First-principles data

CH3NH2 on Mo(111); detailed balance with unit sticking on r2SCAN+rVV10//rev-vdW-DF2 (remark: the same calculation in rev-vdW-DF2 missed its lab check on binding energies); desorption rate constant at 200 °C, log10(k/s⁻¹) 2.1; desorption rate constant at 300 °C, log10(k/s⁻¹) 4.5; desorption rate constant at 400 °C, log10(k/s⁻¹) 6.1